Simulation summary

Cs2Rb2BeAsP (space group R3m), +1.5% biaxial strain in the (0001) plane by r²SCAN → a-axis lattice constant 6.034 Å, lattice parameter c 27.23 Å, crystal density 3.201 g/cc, ⟨d_NN⟩ 2.939 Å, shortest P nearest-neighbour distance 1.984 Å, d_max from P to its first coordination shell 1.984 Å
hexagonal Ni3N, +2.4% biaxial strain in the (10-10) plane by r²SCAN (remark: without LO-TO splitting) → highest optical phonon frequency at Γ 622 cm⁻¹
BaMg2Pb3S6 (space group C2/m) by r²SCAN → V/N 25 Å³ per atom
BeOsSn (space group I4mm) by B3LYP → computed direct band gap 2.130 eV
KLu2NbO6 (space group R3) by GGA-PBEsol → V/N 14 Å³ per atom
NaSr2AsO (space group P4/mmm) by WC → V/N 22 Å³ per atom
Ba2Sn3O8 (space group C2/m), -1.5% biaxial strain in the (001) plane by SevenNet-l3i5 (machine-learned potential) → lowest ω_opt(Γ) (< 0 if imaginary) 89.64 cm⁻¹
BeZnGe2As4 (space group I-4), +1% uniaxial strain along [110] by MN12-SX → computed direct band gap 1.180 eV
CaZnAl6 (space group P4/mmm) by GGA-PBEsol → density of states N(E) averaged over approximately E_F ± 0.2 eV 0.312 states/eV per atom, G_VRH 23.71 GPa, Hill Young's modulus E_H 63.31 GPa, elastic constant C11 84.25 GPa, elastic constant C12 40.29 GPa, elastic constant C13 62.17 GPa
Sc2Pd2AgAu (space group Amm2) by r²SCAN (remark: without LO-TO splitting) → highest optical phonon frequency at Γ 241 cm⁻¹
Sc2Te (space group I4/mmm) by HISS → V/N 22 Å³ per atom
kesterite Cu2ZnGeTe4, +0.5% biaxial strain in the (110) plane by GGA-PBEsol → strain energy 0.403 meV atom⁻¹, direction-averaged in-plane stress σ_ip (positive for tension) 0.492 GPa